Task: estimate the vdW-DF-cx result for rhombohedral Mg5S4Se (R3m).
Answer: effective mass of electrons 0.24 mₑ

Task: estimate the DFT-PBE result for Pb2WMoO8 (I-4) (+3% biaxial strain in the (100) plane).
Answer: strain energy 5.308 meV per atom and mean biaxial stress (tension positive) 1.791 GPa

Task: estimate the revPBE result for CsAgF2 (P4/mmm).
Answer: effective mass of electrons 0.45 mₑ

Q: What does r2SCAN+D3(BJ) give for hexagonal MoTaS2Te2 (P-6m2)?
A: The D(E) averaged from about 0.2 eV below to about 0.2 eV above EF is 0.571 states/eV per atom.